Calculated properties

With r²SCAN+rVV10, we obtain for C6H4F2O (P212121) an average Bader volume of C of 9.9 Å^3, an average Bader volume of H of 4.9 Å^3, an average Bader volume of O of 15.0 Å^3 and an average Bader volume of F of 15.7 Å^3.